Calculated properties

Crystal; Symmetry; Theory; Remark; Result
KBaHgAs; F-43m; GGA-PBEsol; -; "harmonic mean of the directional hole effective masses 0.392 m0; G_Hill 17.45 GPa; E_VRH 43.79 GPa; C11 49.42 GPa; C12 19.94 GPa"
Cs2Rb2AuIBr2; Cmmm; optB88-vdW; doubtful: it includes the strain energy of another functional's geometry; E_form -1.6 eV/atom